We ran r2SCAN on Ti6Cd2Cu (#69) (+2.25% uniaxial strain along [010], other dimensions held) and found that its minimum optical phonon frequency ω_min at the Γ point (imaginary modes negative) is 79.32 cm^-1.
When ordered Ge0.9Si0.1 (#160) is calculated with PBEsol, the ΔHf is 0.0 eV atom⁻¹.